Compound  Space group  System  Functional  Result
NbPdAuZn  P4mm  197Au Mössbauer spectrum  r²SCAN  Au Mössbauer ΔEQ -0.14 mm/s; Vzz(Au) -1.34 ×10²¹ V/m²; EFG asymmetry parameter η at the Au site 0.00
RbIrF6  No. 166  -  r²SCAN  Vzz(Ir) -50.1 ×10²¹ V/m²; EFG asymmetry parameter η at the Ir site 0.00; Ir NQCC (absolute value) 989 MHz; highest pure quadrupole resonance frequency of iridium 495 MHz